DFT results

Compound  Method  Near-Fermi-level density of states (DOS, window half-width ≈ 0.2 eV) [states/eV per atom]  Mean Fermi velocity ⟨vF⟩ [10⁵ m/s]
L21 ZrCu2In  r2SCAN meta-GGA  0.306  7.426